Calculated properties

crystal  system  method  remark  thermochemical threshold Eth(0 K) [eV]
dissociative (e,2e) reaction of gas-phase RuFCl3 leading to neutral RuFCl2 and the Cl⁺ ion  -  CCSD(T)//ωB97X-D3(BJ)  not checked against measurements; some of this molecule's thresholds have a large triples correction; a ground state's spin is unsure  15.16
electron-impact dissociative attachment of ZrCl3(NSi2H6) gas forming ZrCl2(NSi2H6) and Cl⁻  -  r2SCAN-D4//ωB97X-D3(BJ)  not checked against measurements  1.45
gas-phase dissociative electron attachment e⁻ + InMeF → InF + CH3⁻  -  ωB97M-V//ωB97X-D3(BJ)  not checked against measurements  0.46
reaction B(AsH3)(g) + e⁻ → B⁺(g) + AsH3(g) + 2e⁻  -  ωB97M-V//ωB97X-D3(BJ)  not checked against measurements  8.43
dissociative electron ionisation of an isolated AlH(PH3) molecule into Al(PH3)⁺, atomic hydrogen and 2 outgoing electrons  -  ωB97M-V//ωB97X-D3(BJ)  not checked against measurements  8.24
gas-phase dissociative ionization e⁻ + InH2(tBu) → InH(tBu) + H⁺ + 2 e⁻  -  r2SCAN-D4//ωB97X-D3(BJ)  not checked against measurements  16.41
the gas-phase ion-pair formation e⁻ + AlCl(OEt) → AlCl⁻ + OEt⁺ (rearranged) + e⁻  -  PBE0-D3(BJ)//ωB97X-D3(BJ)  not checked against measurements  8.87
reaction GeCl(OH)3(g) + e⁻ → GeCl(OH)2(g) + OH⁺(g) + 2e⁻  -  B2GP-PLYP-D3(BJ)//ωB97X-D3(BJ)  not checked against measurements  17.28
F⁻ + OF⁺ ion-pair channel of gas-phase OF2 under electron impact  -  CCSD(T)//ωB97X-D3(BJ)  not checked against measurements  10.97
electron-impact dissociative attachment of IrO2I gas forming IrOI and O⁻  -  ωB97M-V//ωB97X-D3(BJ)  not checked against measurements; unsure, as CCSD(T) disagrees; includes a large, rough spin-orbit shift; a ground state's spin is unsure; spin-contaminated  3.47
the gas-phase dissociative electron attachment e⁻ + RhCp(C2H4) → Rh(C2H4)⁻ + Cp  -  B2GP-PLYP-D3(BJ)//ωB97X-D3(BJ)  not checked against measurements  3.21
gas-phase ion-pair formation e⁻ + WO2(OMe)2 → WO2(OMe)⁻ + OCH3⁺ (rearranged) + e⁻  -  PBE0-D3(BJ)//ωB97X-D3(BJ)  not checked against measurements  9.93
gas-phase ion-pair formation e⁻ + RuCpH → RuH⁺ + Cp⁻ + e⁻  -  r2SCAN-D4//ωB97X-D3(BJ)  not checked against measurements; a ground state's spin is unsure  10.30
gas-phase dissociative electron attachment e⁻ + (SiMe2O)3 → C5H15O3Si3 (SMILES C[Si]1O[Si](C)(C)O[Si](C)(C)O1) + CH3⁻  parent molecule: hexamethylcyclotrisiloxane  B2GP-PLYP-D3(BJ)//ωB97X-D3(BJ)  not checked against measurements  4.06
the gas-phase dissociative ionization e⁻ + AlPhCl2 → AlCl2⁺ + Ph + 2 e⁻  -  ωB97M-V//ωB97X-D3(BJ)  not checked against measurements  11.85
dissociative ionization of gaseous Mg(OH) to Mg + OH⁺ + 2 e⁻ by electron impact  -  ωB97M-V//ωB97X-D3(BJ)  not checked against measurements  15.82